{"compound": "GaNi₂Mn", "space_group": "No. 123", "method": "PBEsol", "remark": "not the ground state", "DOS near EF (about ±0.4 eV) [states/eV per atom]": 0.693, "highest spin magnetic moment among all atomic sites [μB]": 3.259, "measured": "GaNi2Mn (L2_1, Fm-3m): ordered moment = 3.86 μB (for Mn)"}
{"compound": "WAs", "space_group": "No. 62", "method": "PBEsol", "volume per atom [Å³/atom]": 16}
{"compound": "Ni2BiCuIn8", "space_group": "P422", "method": "vdW-DF2", "DOS near EF (about ±0.4 eV) [states/eV per atom]": 0.618}
{"compound": "CuAl2-type iron distannide", "system": "-1.6% biaxial strain in the (001) plane", "method": "WC", "total magnetic moment per atom [μB per atom]": 0.5}
{"compound": "15R-ZnS", "space_group": "R3m", "method": "r2SCAN", "ΔE (vs. P3m1 phase) [meV atom⁻¹]": 0.28}
{"compound": "Au₄CaAs₂", "space_group": "No. 166", "method": "PET-MAD-S 1.6 (machine-learned potential)", "elastic constant C44 [GPa]": 8.51, "ν (Hill average)": 0.426, "vL (polycrystal) [km s⁻¹]": 2.824, "aggregate shear-wave velocity VS [km s⁻¹]": 1.013, "θD^el [K]": 126.1}
{"compound": "NiZrAs", "space_group": "No. 63", "system": "+0.8% biaxial strain in the (001) plane", "method": "rev-vdW-DF2", "calculated Eg [eV]": 0.0}
{"compound": "Sr2UMgO6", "space_group": "Fm-3m", "method": "PBEsol+U", "min. optical phonon freq. at Γ (imag. as negative) [cm-1]": -179.7}
{"compound": "Ir₂EuSb₂", "space_group": "No. 139", "method": "HSE06", "DOS near EF (about ±0.2 eV) [states/eV per atom]": 0.371, "spin polarization near EF [%]": 22.16, "highest spin magnetic moment among all atomic sites [μB]": 6.727}
{"compound": "tellurium dioxide", "space_group": "No. 46", "method": "r2SCAN", "cell length a [Å]": 6.877, "lattice constant b [Å]": 13.07, "length of lattice vector c [Å]": 4.473, "calculated density [g/cm3]": 5.273, "mean nearest-neighbor separation [Å]": 1.882, "shortest O–neighbor distance in the first coordination shell [Å]": 1.857, "measured": "TeO2 (tetragonal 422, P41212): density = 5.99 g/cm³"}
{"compound": "Rb2ReF6", "space_group": "P-3m1", "system": "on the lattice of K2ReF6", "method": "PBEsol", "total magnetic moment per atom [μB per atom]": 0.3}
{"compound": "MnMg₃O₄", "space_group": "No. 47", "system": "+1.6% biaxial strain in the (010) plane, other dimensions held", "method": "rigid-ion Morse (force field)", "strain-induced change in total energy [meV atom⁻¹]": 5.500, "average in-plane normal stress (+ tensile, − compressive) [GPa]": 5.318}